Task: estimate the DD-PBE0 on HSE06 geometries result for substitutional C on the N site complexed with substitutional C on the N site (CN–CN) in AlN (aluminum nitride) (charge -1, spin 1/2, about Cs symmetry, nucleus: Al with 3 N at 1.89 to 1.92 Å and 1 C at 1.92 Å, 1.92 Å from the atom with the most spin, mean of 2 alike) (remark: the isotropic part lacks core polarization).
Answer: isotropic ²⁷Al HFCC 9.69 MHz and ²⁷Al dipolar hyperfine coupling b (A∥ = a_iso + 2b) 4.70 MHz

Q: What does r²SCAN on HSE06 geometries give for substitutional Mn on the Al site (MnAl) in alpha-alumina (R-3c, #167) (charge -1, spin 5/2, about C3 symmetry, nucleus: Al with 6 O at 1.81 to 1.98 Å, 3.63 Å from the atom with the most spin, mean of 3 alike) (remark: the isotropic part lacks core polarization)?
A: The isotropic ²⁷Al HFCC is 1.30 MHz and the ²⁷Al dipolar hyperfine coupling b (A∥ = a_iso + 2b) is 0.43 MHz.